Task: estimate the GFN1-xTB (tight binding) result for anti-rutile dititanium nitride (biaxial ε_∥ = -2%, (110) plane) (remark: without LO-TO splitting).
Answer: highest optical phonon frequency at Γ 390 cm-1

Task: estimate the HSE06 result for AgCu [Amm2].
Answer: minimum optical phonon frequency ω_min at the Γ point (imaginary modes negative) -56.51 cm-1